DFT results

r2SCAN meta-GGA gives delafossite CoPdO2 (uniaxial [0001] strain of +2%) a mean lateral strain ε_lat of -0.538 %.
HSE06 hybrid DFT predicts that PbGeSeO6 (space group P312) (uniaxial [0001] strain of -1.5%) has a mean lateral strain ε_lat of 0.252 %.
DFT (PBEsol) predicts that ZrHf3CN2 (space group R3m) (uniaxial [11-20] strain of +1.5%) has a mean lateral strain ε_lat of -0.381 %.
HSE06 hybrid DFT gives tetragonal CaTiO3 (space group I4/mcm) (-0.75% uniaxial strain along [001]) a mean lateral strain ε_lat of 0.230 %.
HSE06+D3 predicts that ZrAs2O6F2 (space group P-3m1) (uniaxial [0001] strain of -2.4%) has a mean lateral strain ε_lat of 0.185 %.
r2SCAN meta-GGA predicts that the beryllium mercury zinc selenide BeHgZn2Se4 (space group R3m) (uniaxial [0001] strain of +1%) has a mean lateral strain ε_lat of -0.288 %.
r2SCAN+D3(BJ) predicts that MoTiS2Se2 (space group P3m1) (uniaxial [11-20] strain of +3%) has a mean lateral strain ε_lat of -0.709 %.
r2SCAN+D3(BJ) predicts that 6R-TaSe2 (space group R3m) (uniaxial [11-20] strain of -0.5%) has a mean lateral strain ε_lat of 0.100 %.
r2SCAN meta-GGA predicts that Ru5Pt4 intermetallic (space group I4/mmm) (uniaxial [110] strain of +2%) has a mean lateral strain ε_lat of -0.566 %.
DFT (PBEsol) predicts that VCu8 (space group I4/mmm) (+4.5% uniaxial strain along [001]) (remark: not the ground state) has a mean lateral strain ε_lat of -1.741 %.
r2SCAN meta-GGA predicts that Ti2Fe2Ir2SnAl (space group P-4m2) (-1% uniaxial strain along [110]) has a mean lateral strain ε_lat of 0.363 %.
r2SCAN meta-GGA predicts that Mn6BGe2 (space group P-62m) (+1% uniaxial strain along [11-20]) has a mean lateral strain ε_lat of -0.257 %.